Within PBE+D3(BJ), a sheet of sodium tetrachlorobismuthate (NaBiCl₄) in C2/m, #12 (number of layers: 2) is found to have a CBM depth below vacuum of 4.75 eV.
a (0001)-oriented corundum-type gallium oxide surface (4.5 Å slab) was studied in HSE06@PBE, where its CBM depth below vacuum equals 3.32 eV. Measurements on Ga2O3 (C2/m) find an electron affinity of 4 eV (approximate).
A sheet of tungsten ditelluride (WTe₂) was studied in hybrid DFT (HSE06), where its CBM depth below vacuum equals 3.29 eV.
The (001) surface plane of rutile (titanium dioxide) (5.9 Å slab) was studied in DFT-PBE, where its CBM depth below vacuum equals 4.13 eV. As measured, TiO2 (rutile, P42/mnm) has an electron affinity of 3.9 eV (approximate).
The (110) surface of zinc-blende BP in F-43m (6.4 Å film) was studied in vdW-DF-C09, where its CBM depth below vacuum equals 5.07 eV.
A sheet of BiSbSeTe₂ in C2/m, #12 (number of layers: 2) was studied in rev-vdW-DF2, where its CBM depth below vacuum equals 4.66 eV.
Within DFT (r2SCAN), a sheet of BN in P-6m2 (2 layers) (remark: doubtful) is found to have a CBM depth below vacuum of 1.06 eV. Experiment gives BN (cubic, F-43m) an electron affinity of -0.3 eV.
The (111) surface of cubic Ag2O in Pn-3m (8.1 Å film) was studied in DFT (r2SCAN), where its CBM depth below vacuum equals 4.44 eV.
Within DFT-PBE, a sheet of NbS2Cl2 in C2/m (1 layer) is found to have a CBM depth below vacuum of 3.97 eV.
a (101̄0)-oriented wurtzite gallium arsenide surface (6.9 Å slab) was studied in HSE06@PBE, where its CBM depth below vacuum equals 3.57 eV. In experiments on GaAs (F-43m), the electron affinity is 4.07 eV (p-type).
a (101̄0)-oriented Mg₆SeTe₅ surface in P3̄m1, #164 (7.1 Å slab) was studied in DFT-PBEsol, where its CBM depth below vacuum equals 3.29 eV.
The (001) surface of MgGeO2 in Pnma (10.1 Å film) was studied in DFT (r2SCAN), where its CBM depth below vacuum equals 3.53 eV.